With binary-encounter-Bethe (BEB) theory on Hartree-Fock orbitals with an ωB97M-V threshold, we obtain for gaseous MnCp(CO)(NH3) (name: ammine(carbonyl)(cyclopentadienyl)manganese) (remark: not checked against measurements; a ground state's spin is unsure) an electron-impact ionisation rate coefficient for Maxwellian electrons at kT = 2 eV of 1.3e-15 m³/s, an electron-impact ionisation rate coefficient for Maxwellian electrons at kT = 3 eV of 6.7e-15 m³/s, an electron-impact ionisation rate coefficient for Maxwellian electrons at kT = 5 eV of 3.2e-14 m³/s and an electron-impact ionisation rate coefficient for Maxwellian electrons at kT = 10 eV of 1.4e-13 m³/s.
Calculations on an O atom (bonded to 1 In and 2 Zn; 2.76 Å from the defect) at interstitial H (charge -1; as H on metal; nearest metals In at 1.8 Å, In at 2.7 Å, Zn at 2.9 Å, In at 2.9 Å and Zn at 3.5 Å) in amorphous ternary oxide containing indium and zinc in a mole ratio of 1 to 1 with r2SCAN (remark: not checked against measurements; a learned potential made the glass; the structure isn't a minimum in HSE06; usually not the lowest form at this charge; without the cell's charged background, about 0.2 eV higher per unit of positive charge; with the core hole its sign may differ) yield an O 1s binding energy shift without final-state effects, relative to the O average in the defect-free film of -0.24 eV and an initial-state O 1s core-level binding energy shift relative to the same atom in the defect-free structure of -0.18 eV.
Calculations on an In atom (bonded to 6 O; 3.73 Å from the defect) at an O vacancy holding one H (charge -1; as H on metal; the missing O was bonded to 1 In, 1 Ga and 2 Zn; nearest metals Ga at 1.7 Å, Zn at 1.9 Å, In at 2.1 Å, Zn at 2.2 Å and Zn at 3.4 Å) in amorphous InGaZnO4 (cooled at 270 K/ps) with HSE06 on r²SCAN geometries (remark: such values missed their lab check, which had only other elements; a learned potential made the glass; metals trap two of the electrons, and in HSE06 such forms are almost never as stable as charge +1) yield an indium-115 quadrupolar coupling C_Q of -128 MHz.
Calculations on the Al$_{Zr}$-C$_{O}$ complex in monoclinic ZrO$_{2}$ (P2$_{1}$/c) (energetically preferred configuration in each charge state) with DD-r²SCAN (remark: not checked against measurements) yield a V$_{rel}$ (q = +1, E$_{F}$ = VBM) of -0.9 Å3, a ΔV$_{rel}$ (q = +1, E$_{F}$ = E$_{C}$) of -0.6 Å3, a formation energy shift per percent of tensile biaxial (001) strain, q = +1, at E$_{F}$ = E$_{V}$ of -84 meV/% and a dE_f/dε (uniaxial stress ∥ [100], tensile ε > 0, q = +1, E$_{F}$ = E$_{VBM}$) of -76 meV/%.
Calculations on a Ga atom (bonded to 5 O; 3.99 Å from the defect) at an O vacancy holding two H (charge +2; as one H on metal and a hydroxyl; the missing O was bonded to 3 Ga; nearest metals Ga at 1.8 Å, Ga at 2.1 Å, Ga at 2.1 Å, Ga at 3.1 Å and Ga at 3.6 Å) in amorphous ternary oxide containing indium and gallium in a mole ratio of 1 to 5 with r2SCAN (remark: not checked against measurements; a learned potential made the glass; without the cell's charged background, about 0.2 eV higher per unit of positive charge; with the core hole its sign may differ) yield a Ga 1s binding energy shift without final-state effects, relative to the Ga average in the defect-free film of 0.18 eV and an initial-state Ga 1s core-level binding energy shift relative to the same atom in the defect-free structure of -0.07 eV.
Calculations on S on O's site next to Ti on Hf's site in monoclinic HfO2 (P21/c) (charge -1, spin 1/2, on the O site with 3 Hf at a mean 2.08 Å, about C1 symmetry, nucleus: O with 1 Ti at 2.02 Å and 3 Hf at 2.10 to 2.20 Å, 2.02 Å from the atom with the most spin) with r²SCAN on HSE06 geometries (remark: in a test radical the isotropic part was over 25% off the all-electron value) yield an isotropic hyperfine interaction with the oxygen-17 nucleus of -0.40 MHz and an electron–nuclear dipolar coupling constant T for ¹⁷O (A∥ = A$_{iso}$ + 2T) of -2.59 MHz.
With G0W0@ωB97X-D3(BJ)//ωB97X-D3(BJ), we obtain for gaseous ZnCl(OPh) (name: chloro(phenoxo)zinc) (remark: not checked against measurements) an E$_{B}$ of occupied level 8 (numbered from the HOMO, degenerate levels grouped) of 13.5 eV, an E$_{B}$ of occupied level 9 (numbered from the HOMO, degenerate levels grouped) of 13.7 eV, an E$_{B}$ of occupied level 10 (numbered from the HOMO, degenerate levels grouped) of 14.6 eV, an E$_{B}$ of occupied level 11 (numbered from the HOMO, degenerate levels grouped) of 14.8 eV, an E$_{B}$ of occupied level 12 (numbered from the HOMO, degenerate levels grouped) of 15.6 eV and an E$_{B}$ of occupied level 13 (numbered from the HOMO, degenerate levels grouped) of 16.0 eV.
Calculations on an O atom (neighbours Ga at 1.91 Å (which has 5 O), Ga at 1.93 Å (4 O), In at 2.21 Å (6 O), In at 2.35 Å (5 O); 2.06 Å from the defect) at an O vacancy (charge +2; the missing O was bonded to 1 In and 2 Ga; nearest metals In at 1.9 Å, Ga at 2.0 Å, Ga at 2.1 Å, In at 3.3 Å and In at 3.4 Å) in amorphous In-Ga oxide (In:Ga = 1:2) (1 eV broadening, energy scale calibrated to ZnO's measured peak) with r²SCAN with a full core hole (remark: not checked against measurements; a learned potential made the glass; includes a lasting rearrangement of the glass) yield an absolute height of the 1st of 2 peaks in the oxygen K-edge absorption spectrum of 1.32 Mb and an O K-edge XAS peak cross-section (peak 2 of 2) of 0.85 Mb.
With r²SCAN on HSE06 geometries, we obtain for Ca on Al's site next to Zn on Al's site in α-Al2O3 (R-3c) (charge -1, spin 1/2, about C1 symmetry, nucleus: Al with 6 O at 1.85 to 1.96 Å, 1.91 Å from the atom with the most spin) (remark: the isotropic part lacks core polarization) an isotropic hyperfine parameter a for ²⁷Al of -11.1 MHz and an axial part b of the aluminum-27 hyperfine interaction (A∥ = A$_{iso}$ + 2b) of 1.68 MHz.
Calculations on an O atom (bonded to 1 In and 3 Zn; 3.48 Å from the defect) at an O vacancy with one H 2.6 Å away (charge -1; as H on metal; the missing O was bonded to 3 In and 1 Zn; the metals nearest to the vacant site are In at 1.8 Å, Zn at 2.3 Å, In at 2.3 Å, In at 2.6 Å and Zn at 2.8 Å) in a-In–Ga–Zn–O with cation ratio In:Ga:Zn = 2:1:3 with HSE06 on r²SCAN geometries (remark: such values missed their lab check; a learned potential made the glass; it may ionize in a larger cell; metals trap two of the electrons, and in HSE06 such forms are almost never as stable as charge +1) yield a ¹⁷O quadrupole coupling constant (C_Q) of -2.72 MHz.
With LAK on r²SCAN geometries, we obtain for an O atom (bonded to 2 In and 2 Zn; 2.95 Å from the defect) at interstitial H (charge -1; as H on metal; nearest metals Zn at 1.7 Å, In at 1.9 Å, In at 2.7 Å, In at 3.1 Å and In at 3.2 Å) in amorphous In-Zn oxide (In:Zn = 2:1) (remark: such values missed their lab check; a learned potential made the glass; usually not the lowest form at this charge) a ¹⁷O quadrupole coupling constant (C_Q) of 2.96 MHz.
Calculations on the reaction CoH(PF3)4* → CoH(PF3)3* + PF3* on Si-terminated CoSi2(111) precovered with 6.1 Co per nm² (1.49 nm² cell) with harmonic transition-state theory on RPBE//rev-vdW-DF2 (remark: an adsorbed state may be short-lived; the program warned about an electronic state; no saddle, as the path falls straight to the products; may be too fast, as any rise to the separated fragments isn't counted; further bonds break past the saddle; the reactant is unbound in this method, so this means little) yield a log10(k$_{f}$/s⁻¹) at 200 °C of 1.5, a log10(k$_{f}$/s⁻¹) at 300 °C of 3.1 and a log10(k$_{f}$/s⁻¹) at 400 °C of 4.2.
Calculations on the reaction MoO2I2* → MoOI2* + O* on Mo(321) precovered with 10.8 H per nm² (1.11 nm² cell) with harmonic transition-state theory on rev-vdW-DF2 (remark: this method missed its lab check on clean surfaces' barriers; the layer rearranges into a higher form than its reference, and a lower one may exist; it may split as it lands; may be too fast, as any rise to the separated fragments isn't counted) yield a log10(k$_{f}$/s⁻¹) at 200 °C of 7.2, a log10(k$_{f}$/s⁻¹) at 300 °C of 8.3 and a log10(k$_{f}$/s⁻¹) at 400 °C of 9.1.
Calculations on a vacancy of As next to interstitial H in zinc-blende GaAs (F-43m) (net spin 0 μB at charge 0 and 1 μB at charge -1, in a metastable form at charge 0 and -1) with HSE06 (remark: one charge is never the lowest (negative U); from an extrapolated curve; such barriers missed their lab check, and real ones can be far lower) yield a Marcus barrier height for electron trapping at the defect with charge 0 of 0.05 eV.
Calculations on W replacing Si at a (011) twin boundary in NiSi (MnP-type) (number of solute atoms per unit GB area = 1.51 nm⁻²) with r2SCAN (remark: the solute changed the boundary's structure) yield a shortest tungsten-nickel distance of 2.42 Å, a shortest tungsten-silicon distance of 2.61 Å, a Bader charge on the tungsten solute of 0.76 e and a segregation-induced normal expansion of the grain boundary, relative to the undecorated boundary of 0.15 Å.
With r²SCAN+rVV10, we obtain for the reaction Te-O + NH3 → Te-NH2 + H-O of one molecule with one Te-O bond in amorphous TeO2 (at one 2.03 Å bond picked as typical, with the attacked Te bonded to 4 O, and the leaving O to 2 Te at an angle of 123° to the bond, with the molecule beside it, before it reacts) (remark: a learned potential made the glass; other bonds change too) a distance between the attacked Te and the leaving O of 2.04 Å, a separation between the Te under attack and the incoming molecule's N of 4.03 Å, a N(molecule)–H(transferred) distance of 1.02 Å and an interatomic distance between the departing O and the migrating H of 6.11 Å.